Formula  Theory  Remark  Segregation energy from its most stable site in bulk Au (negative if bound) [eV]
germanium grain-boundary diffusion along the CSL Σ5 (310)[001] symmetric tilt boundary in face-centred cubic gold  DFT (PBEsol)  the same calculation in r2SCAN missed its lab check  -0.55